tetragonal KGaGeSe4 (space group I-4)
functional: PET-OMAD-S+D3(BJ) (machine-learned potential)
bulk modulus K: 20 GPa

orthorhombic Zr2TiN (space group Immm)
functional: PET-MAD-S 1.6 (machine-learned potential)
bulk modulus K: 122 GPa

hexagonal AgCuGa (space group P-6m2)
functional: SevenNet-0 (machine-learned potential)
bulk modulus K: 90 GPa

Sr2Au2GeSi (space group P4mm)
functional: PET-OMat-S (machine-learned potential)
bulk modulus K: 43 GPa

MgScAg4 (space group F-43m)
functional: GGA-PBEsol
bulk modulus K: 95 GPa

triclinic CaAl2Ga2O7 (space group P-1)
functional: SevenNet-0 (machine-learned potential)
bulk modulus K: 105 GPa

Ca5MgTe6 (space group P31m)
functional: GGA-PBEsol
bulk modulus K: 32 GPa

cubic Ti4C3N (space group Pm-3m)
functional: BEEF-vdW
bulk modulus K: 257 GPa